Computed values

LuGeTe3 (space group P-31m) / LDA+U / mean electron mass: 0.33 m_e
CaGa$_{2}$As$_{2}$ (space group R$\bar{3}$m, rhombohedral) / r2SCAN-L / volume: 22.9 Å³/atom
AlTe (aluminum monotelluride) (space group R$\bar{3}$m, rhombohedral) / evGW0@r2SCAN / calculated band gap: 1.80 eV
SrPb$_{5}$Te$_{6}$ (space group C2/m, monoclinic), at 4.5 gigapascals / DFT-r2SCAN / volume: 32.4 Å³/atom
Ca$_{2}$Al$_{2}$Se$_{5}$ (space group P$\bar{3}$m1, trigonal) / rVV10 / lowest optical phonon at the zone centre (negative if imaginary): 37.47 cm⁻¹
CsLi2As (space group R-3m) / LDA (VWN) / mean electron mass: 0.18 m_e
LiAgIn$_{2}$S$_{4}$ (space group I$\bar{4}$, tetragonal) / DFT-r2SCAN (remark: without LO-TO splitting) / top optical phonon: 351 cm-1
TaMnIrAl (space group F$\bar{4}$3m, cubic), +1.5% [111] uniaxial strain / DFT-r2SCAN / energy relative to the unstrained cell: 3.513 meV/atom / uniaxial stress, positive in tension: 5.268 GPa